Simulation summary

LAK ΔSCF on r2SCAN geometries predicts that an In atom (neighbours O at 2.10, 2.17, 2.21, 2.21, 2.25 and 2.28 Å; nearest metal Zn at 3.01 Å) in non-crystalline In–Ga–Zn oxide with [In]:[Ga]:[Zn] = 1:1:2 (defect-free, quenched sample 6) (remark: not checked against measurements; a learned potential made the glass) has an In 3d chemical shift in binding energy, referenced to the average of all In sites in the defect-free film of 0.03 eV. r2SCAN ΔSCF predicts that an In atom (with a share of the trapped electrons; neighbours O at 2.26, 2.32, 2.47 and 2.51 Å; nearest metal Ga at 3.12 Å; 3.08 Å from the defect) at interstitial H (charge -1; as a hydroxyl; nearest metals Zn at 2.4 Å, In at 2.5 Å, In at 2.6 Å, In at 2.9 Å and In at 3.1 Å) in non-crystalline In–Ga–Zn oxide with [In]:[Ga]:[Zn] = 5:1:3 (remark: not checked against measurements; a learned potential made the glass; it may ionize in a larger cell; metals trap two of the electrons, and in HSE06 such forms are almost never as stable as charge +1; includes a lasting rearrangement of the glass; without the cell's charged background, about 0.2 eV higher per unit of positive charge) has an In 3d chemical shift in binding energy, referenced to the average of all In sites in the defect-free film of -0.45 eV.